DFT results

| Crystal | Case | Method | Intrinsic atomic orbital charge on Fe [e] | Intrinsic atomic orbital charge on the phthalate ligand [e] | Mean intrinsic atomic orbital charge per water ligand [e] | Intrinsic atomic orbital charge on the most positive H [e] | Spin population on Fe |
|---|---|---|---|---|---|---|---|
| [Fe(C$_{8}$H$_{4}$O$_{4}$)(H$_{2}$O)$_{4}$]+ in aqueous media | octahedral, sextet, ligand bound by 2 carboxyl O; ligand, in any protonation state: phthalate | ωB97M-V/SMD//B3LYP-D4 with no outer waters | 1.94 | -1.43 | 0.12 | 0.449 | 4.34 |